First-principles data

compound & space group & case & theory & remark & result \\
\hline
baddeleyite-type hafnium(IV) oxide & - & Cu$_{Hf}$, spin-polarized, total moment 1 μB at charge state -2 and 0 μB at charge state -3 & DFT-r2SCAN & the host also self-traps holes; such energies were too low in their lab check & vertical emission energy if radiative (hole capture at charge -3) 2.45 eV; vertical photoionization energy (hole release from charge -2) 4.44 eV \\
α-aluminum(III) oxide & R-3c, No. 167 & Rh$_{i}$, spin-polarized, total moment 1 μB at charge state 0 and 0 μB at charge state -1 & DFT-r2SCAN & such energies were too low in their lab check & vertical emission energy if radiative (electron capture at charge 0) 0.32 eV; vertical photoionization energy (electron release from charge -1) 4.12 eV; vertical emission energy if radiative (hole capture at charge -1) 3.03 eV; vertical photoionization energy (hole release from charge 0) 6.83 eV \\
α-quartz silicon(IV) oxide & - & B$_{Si}$, total spin moment of 2 μB in the +1 charge state and 1 μB in the 0 charge state, with a metastable structure in the 0 charge state & DD-r²SCAN & the same atoms are lower as another defect; such values missed their lab check & vertical emission energy if radiative (electron capture at charge +1) 6.65 eV; vertical photoionization energy (electron release from charge 0) 10.41 eV; vertical emission energy if radiative (hole capture at charge 0) 0.17 eV; vertical photoionization energy (hole release from charge +1) 3.93 eV \\
β-trisilicon tetranitride & - & Ge$_{N}$, 3-fold Si-coordinated N site, mean distance 1.73 Å, total magnetic moment 1 μB for q = 0 and 0 μB for q = -1, metastable configuration for q = -1 & DFT-HSE06 & one charge is never the lowest (negative U); such energies were too low in their lab check & vertical emission energy if radiative (electron capture at charge 0) 0.87 eV; vertical photoionization energy (electron release from charge -1) 2.32 eV; vertical emission energy if radiative (hole capture at charge -1) 3.45 eV; vertical photoionization energy (hole release from charge 0) 4.90 eV \\
wurtzite gallium mononitride & - & Rh$_{i}$, spin-polarized, total moment 0 μB at charge state +3 and 1 μB at charge state +2 & DFT-HSE06 & such energies were too low in their lab check & vertical emission energy if radiative (electron capture at charge +3) 1.41 eV; vertical photoionization energy (electron release from charge +2) 3.06 eV; vertical emission energy if radiative (hole capture at charge +2) 0.15 eV; vertical photoionization energy (hole release from charge +3) 1.80 eV \\
cubic GaP & - & Ga-site Tc, net spin 1 μB at charge +1 and 0 μB at charge 0 & DD-r²SCAN & such values missed their lab check & vertical emission energy if radiative (electron capture at charge +1) 1.96 eV; vertical photoionization energy (electron release from charge 0) 2.15 eV; vertical emission energy if radiative (hole capture at charge 0) 0.21 eV; vertical photoionization energy (hole release from charge +1) 0.39 eV \\
monoclinic gallium sesquioxide & - & As$_{O}$, O site type: 3 × Ga at mean 1.91 Å, spin polarization 1 μB at q = 0 and 0 μB at q = -1 & DD-r²SCAN & one charge is never the lowest (negative U); such values missed their lab check & vertical emission energy if radiative (electron capture at charge 0) 0.69 eV; vertical photoionization energy (electron release from charge -1) 2.98 eV \\
rutile titanium(IV) oxide & - & Ag$_{Ti}$, total spin moment of 0 μB in the -1 charge state and 1 μB in the -2 charge state, with a metastable structure in the -2 charge state & DD-r²SCAN & the spin is unsure; a lower electronic state was found; depends on the cell's size; such values missed their lab check & vertical emission energy if radiative (electron capture at charge -1) 1.21 eV; vertical photoionization energy (electron release from charge -2) 3.24 eV \\
wurtzite AlN & P63mc & Zn on Al's site, net spin 2 μB at charge +1 and 1 μB at charge 0 & DFT-r2SCAN & one charge would lose its carrier to a band; such energies were too low in their lab check & vertical emission energy if radiative (electron capture at charge +1) 4.66 eV; vertical photoionization energy (hole release from charge +1) 0.24 eV \\
4H-SiC & P63mc & interstitial Si, net spin 0 μB at charge +4 and 1 μB at charge +3, in a metastable form at charge +4 & DFT-HSE06 & one charge is never the lowest (negative U); an unsure charge correction; such energies were too low in their lab check & vertical emission energy if radiative (electron capture at charge +4) 2.72 eV; vertical photoionization energy (hole release from charge +4) 0.42 eV \\
diamond-cubic germanium & - & C$_{Ge}$–V$_{Ge}$ pair, spin-polarized, total moment 2 μB at charge state -2 and 1 μB at charge state -3 & HISS & the spin is unsure; such values missed their lab check & vertical emission energy if radiative (electron capture at charge -2) 0.07 eV; vertical photoionization energy (electron release from charge -3) 0.34 eV; vertical emission energy if radiative (hole capture at charge -3) 0.72 eV; vertical photoionization energy (hole release from charge -2) 1.00 eV \\
zinc-blende SiGe & - & V$_{Ge}$–F$_{i}$ pair, atomically ordered alloy, net magnetization 0 μB/cell (q = +1), 1 μB/cell (q = 0) & DD-r²SCAN & the same atoms are lower as another defect; one charge is never the lowest (negative U); such values missed their lab check & vertical emission energy if radiative (electron capture at charge +1) 0.85 eV; vertical photoionization energy (hole release from charge +1) 0.25 eV \\